DFT results

r²SCAN+rVV10 with HSE06 band edges run on Ge2Sb2Te5 (0001) [P-3m1]/Si3N4 (10-10) [P63/m] heterojunction finished: valence offset (film less substrate) = 2.33 eV, conduction offset (film less substrate) = -3.13 eV
r²SCAN+rVV10 with HSE06 band edges run on ZnS (110) [F-43m]/Bi2O2Se (103) [I4/mmm] heterojunction finished: valence offset (film less substrate) = -0.56 eV
r²SCAN+rVV10 with HSE06 band edges run on Ag2BaS2 (0001) [P-3m1]/SiC (110) [F-43m] heterojunction finished: valence offset (film less substrate) = 0.54 eV, conduction offset (film less substrate) = 0.31 eV
r²SCAN+rVV10 with HSE06 band edges run on P-3m1 CaZn2P2(0001) on I-42d CaGeN2(110) finished: valence offset (film less substrate) = 1.22 eV, conduction offset (film less substrate) = -1.30 eV
r²SCAN+rVV10 with HSE06 band edges run on ZnGa2Se4 (100) [I-4]/CuAlO2 (10-10) [P63/mmc] heterojunction finished: valence offset (film less substrate) = 0.02 eV, conduction offset (film less substrate) = -1.06 eV
r²SCAN+rVV10 with HSE06 band edges run on P-3m1 SrMg2N2(0001) on Fm-3m PbS(100) finished: valence offset (film less substrate) = -0.07 eV
r²SCAN+rVV10 with HSE06 band edges run on OsAs2 (010) [Pnnm]/CdS (110) [F-43m] heterojunction finished: valence offset (film less substrate) = 0.73 eV, conduction offset (film less substrate) = -0.12 eV
hybrid DFT (HSE06) run on CdSiAs2 (110) [I-42d]/InGaP2 (112) [P-4m2] [zincblende (110)] heterojunction, coincidence cell 3 (remark: not checked against measurements) finished: valence offset (film less substrate) = 0.20 eV, conduction offset (film less substrate) = -0.13 eV
r²SCAN+rVV10 with HSE06 band edges run on Pnma BiF3(010) on P-4m2 HgCdTe2(001) [zincblende (100)] finished: valence offset (film less substrate) = -4.39 eV
r²SCAN+rVV10 with HSE06 band edges run on Si3Ge (112) [P-4m2] [diamond structure (110)]/GdTaO4 (001) [P2/c] heterojunction (remark: 4f levels left out) finished: valence offset (film less substrate) = 4.07 eV, conduction offset (film less substrate) = -0.71 eV
r²SCAN+rVV10 with HSE06 band edges run on P-62m CaP(10-10) on F-43m CdTe(110) finished: valence offset (film less substrate) = 0.86 eV, conduction offset (film less substrate) = 0.59 eV
r²SCAN+rVV10 with HSE06 band edges run on La2O2Te (101) [I4/mmm]/HfO2 (101) [P42/nmc] heterojunction finished: valence offset (film less substrate) = 3.99 eV, conduction offset (film less substrate) = 0.30 eV
r²SCAN+rVV10 with HSE06 band edges run on Cu2SiS3 (010) [Cc]/CsBr (110) [Pm-3m] heterojunction finished: valence offset (film less substrate) = 1.69 eV, conduction offset (film less substrate) = -1.37 eV
r²SCAN+rVV10 with HSE06 band edges run on ZrO2 (110) [Pca21]/Sr3BiN (110) [Pm-3m] heterojunction finished: valence offset (film less substrate) = -4.81 eV, conduction offset (film less substrate) = -0.03 eV
r²SCAN+rVV10 with HSE06 band edges run on SrBi2O4 (100) [C2/m]/TiO2 (110) [P42/mnm] heterojunction finished: valence offset (film less substrate) = 0.52 eV, conduction offset (film less substrate) = 0.67 eV
r²SCAN+rVV10 with HSE06 band edges run on Te (10-10) [P3121]/Li3TaO4 (001) [C2/c] heterojunction finished: valence offset (film less substrate) = 2.70 eV, conduction offset (film less substrate) = -3.04 eV
r²SCAN+rVV10 with HSE06 band edges run on AgGaTe2 (101) [I-42d]/MgGeN2 (010) [Pna21] heterojunction finished: valence offset (film less substrate) = 1.91 eV, conduction offset (film less substrate) = -1.20 eV
hybrid DFT (HSE06) run on InSb (110) [F-43m]/HgCdTe2 (100) [P-4m2] [zincblende (110)] heterojunction, coincidence cell 4 (remark: this method missed its lab check) finished: valence offset (film less substrate) = 0.53 eV, conduction offset (film less substrate) = 0.16 eV
r²SCAN+rVV10 with HSE06 band edges run on P-3m1 SrMg2As2(10-11) on I41/a BaMoO4(101) finished: valence offset (film less substrate) = 3.83 eV, conduction offset (film less substrate) = 0.17 eV
r²SCAN+rVV10 with dielectric-dependent hybrid r²SCAN band edges run on InGaP2 (100) [P-4m2] [zincblende (110)]/GaAs (110) [F-43m] heterojunction (remark: not checked against measurements) finished: valence offset (film less substrate) = -0.37 eV, conduction offset (film less substrate) = 0.17 eV [experiment: the interface of Ga0.5In0.5P with GaAs: valence band offset = 262 meV (GaAs's edge is the higher, film, lattice-matched, from band gap difference of 483 meV minus measured conduction band offset, infrared intersubband absorption); the interface of GaAs with In0.5Ga0.5P: conduction band offset = 0.19 eV (In0.5Ga0.5P's edge is the higher)]
r²SCAN+rVV10 with HSE06 band edges run on Immm K2PtS2(011) on R-3m KLaO2(10-14) finished: valence offset (film less substrate) = 1.15 eV, conduction offset (film less substrate) = -1.57 eV
r²SCAN+rVV10 with dielectric-dependent hybrid r²SCAN band edges run on CdSnP2 (100) [I-42d]/CdSnAs2 (100) [I-42d] heterojunction, coincidence cell 2 (remark: not checked against measurements) finished: valence offset (film less substrate) = -0.41 eV, conduction offset (film less substrate) = 0.69 eV
r²SCAN+rVV10 with HSE06 band edges run on MoSe2 (0001) [P63/mmc]/InP (110) [F-43m] heterojunction finished: valence offset (film less substrate) = 0.10 eV, conduction offset (film less substrate) = 0.12 eV
r²SCAN+rVV10 with HSE06 band edges run on BaTiO3 (11-20) [R3m]/Ge (110) [Fd-3m] heterojunction finished: valence offset (film less substrate) = -3.73 eV, conduction offset (film less substrate) = -0.73 eV [experiment: the interface of Ge with BaTiO3: conduction band offset = 0.1 eV (in size, approximate; epitaxial a-axis film on Ge with half-monolayer Sr template)]
r²SCAN+rVV10 with HSE06 band edges run on GdInO3 (10-10) [P63cm]/As2Se3 (010) [P21/c] heterojunction (remark: 4f levels left out) finished: valence offset (film less substrate) = -0.71 eV, conduction offset (film less substrate) = 0.86 eV
r²SCAN+rVV10 with HSE06 band edges run on SrF2 (110) [Fm-3m]/CuGaSe2 (110) [I-42d] heterojunction finished: valence offset (film less substrate) = -5.09 eV, conduction offset (film less substrate) = 2.62 eV
r²SCAN+rVV10 with HSE06 band edges run on YOF (0001) [R-3m]/HfS2 (0001) [P-3m1] heterojunction finished: valence offset (film less substrate) = -0.53 eV, conduction offset (film less substrate) = 4.28 eV
r²SCAN+rVV10 with HSE06 band edges run on Cs2S3 (010) [Cmc21]/ZnS (110) [F-43m] heterojunction finished: valence offset (film less substrate) = 2.66 eV, conduction offset (film less substrate) = 1.67 eV
r²SCAN+rVV10 with HSE06 band edges run on Cu2MgSiS4 (010) [Pmn21]/Bi2Se3 (0001) [R-3m] heterojunction finished: valence offset (film less substrate) = -0.17 eV
r²SCAN+rVV10 with HSE06 band edges run on Cu2MgSiSe4 (010) [Pmn21]/Sr2TiO4 (110) [I4/mmm] heterojunction finished: valence offset (film less substrate) = 1.56 eV, conduction offset (film less substrate) = 0.14 eV
hybrid DFT (HSE06) run on AlGaAs2 (112) [P-4m2] [zincblende (110)]/AlInP2 (100) [P-4m2] [zincblende (110)] heterojunction, coincidence cell 4 (remark: not checked against measurements) finished: valence offset (film less substrate) = 0.39 eV, conduction offset (film less substrate) = -0.03 eV
r²SCAN+rVV10 with HSE06 band edges run on F-43m BeTe(110) on I-42d ZnSnP2(110), fit 3 (remark: this method missed its lab check) finished: valence offset (film less substrate) = -0.03 eV, conduction offset (film less substrate) = 0.64 eV